IrPdIn2 (space group P4/mmm)
functional: DFT-r2SCAN
Im ε_inter at ħω = 0.5 eV: 20
Im ε_inter at ħω = 0.75 eV: 14
Im ε_inter at ħω = 1 eV: 12
Im ε_inter at ħω = 1.25 eV: 12
Im ε_inter at ħω = 1.5 eV: 11
Im ε_inter at ħω = 2 eV: 14

Ba3NiON2 (space group P4/mmm)
functional: DFT-r2SCAN
energy offset ΔE to the next same-spin valence band: 0.00 eV

Ba2Pd6AsP (space group R-3m)
functional: DFT-r2SCAN
calculated energy band gap: 0.00 eV

KGdBeF6 (space group P21/m)
functional: DFT-r2SCAN
avg. Bader charge (K): 0.91 e
avg. Bader charge (Gd): 2.37 e
avg. Bader charge (Be): 1.78 e
avg. Bader charge (F): -0.84 e

PtNb8S20 (space group C2/m)
functional: r²SCAN+rVV10
remark: metallic, and in good metals electrons carry most of the heat
B/G: 1.84
longitudinal sound velocity vL: 3.99 km/s
transverse speed of sound: 2.24 km/s
mean sound velocity vm: 2.49 km/s
characteristic Debye temperature Θ: 274 K
glass limit of κ_lat: 0.64 W m⁻¹ K⁻¹

Na2PdO2 (space group Immm)
functional: DFT-r2SCAN
Vzz at the Na nucleus: -1.97 ×10²¹ V/m²
Na quadrupolar asymmetry parameter ηQ: 0.32
unsigned quadrupole coupling constant (QCC) of Na: 4.96 MHz
highest-frequency Na NQR line: 2.52 MHz
Vzz at the O nucleus: -8.99 ×10²¹ V/m²
O quadrupolar asymmetry parameter ηQ: 0.42

Zr6PtSn2 (space group P-62m)
functional: DFT-r2SCAN
DOS at EF: 0.78 per eV per atom

Ni5Ge (space group Cmmm)
functional: DFT-r2SCAN
avg. Bader charge (Ni): -0.04 e
avg. Bader charge (Ge): 0.20 e

CsCo2PdBr8 (space group R-3)
functional: r²SCAN+U+rVV10
conduction-band density-of-states effective mass: 4.5 m_e
effective density of states at the conduction band edge at 300 K: 2.4e+20 per cm³
energy separation to the next conduction band of the same spin: 1.94 eV
spin splitting between the conduction band edges: 0.25 eV
effective mass of holes: 2.1 m_e
hole density-of-states effective mass: 1.4 m_e

Ta5Mo4Co (space group P4/mmm)
functional: DFT-r2SCAN
mean atomic volume: 16.2 Å³/atom

V8Mo3 (space group C2/m)
functional: DFT-r2SCAN
worst-axis resistivity scaling figure of merit ρ0 × λ: 8.04 ×10⁻¹⁶ Ω m²

Ra2UO3N (space group Immm)
functional: DFT-r2SCAN
avg. Bader charge (Ra): 1.56 e
avg. Bader charge (U): 2.55 e
avg. Bader charge (O): -1.36 e
avg. Bader charge (N): -1.57 e

NiSbO4 (space group Imma)
functional: r²SCAN+U
Curie temp.: 28 K
mean-field transition temperature TMF: 40 K
paramagnetic Curie temperature θp: 40 K
spin-wave bandwidth: 41 meV
spin-wave stiffness: 68 meV Å²
exchange stiffness: 0.36 pJ/m

La3Ni4Zn7 (space group C2/m)
functional: DFT-r2SCAN
real part ε1 of the complex permittivity for 633 nm light: -7.2
absorptive part ε2 of the complex permittivity for 633 nm light: 22

NiPt2 (space group P21/c)
functional: r²SCAN+SOC
magnetocrystalline anisotropy constant: 5.61 MJ/m³
MCA energy: 1.5 meV per magnetic atom
magnetic anisotropy field HK: 32 T
magnetic hardness parameter κ: 5.94
upper limit of the energy product: 40 kJ/m³
spin contribution to the magnetization: 0.45 T

BaRhAl (space group Pnma)
functional: DFT-r2SCAN
width of the photon-energy range with hyperbolic dispersion: 0.00 eV
absorptive part ε2 of the interband dielectric function averaged from 800 to 2500 nm: 30